GGA-PBEsol gives tetragonal Rh-Cu-Al compound Rh2CuAl4 [#123] a K_0 of 153 GPa.
GGA-PBEsol predicts that monoclinic potassium magnesium gold selenide (KMgAuSe2) [#13] has a K_0 of 22 GPa.
GGA-PBEsol gives orthorhombic yttrium scandium aluminum nitride (YSc2AlN4) [#65] a K_0 of 205 GPa.
rVV10 gives ZrNbS3Te [P3m1] a K_0 of 36 GPa.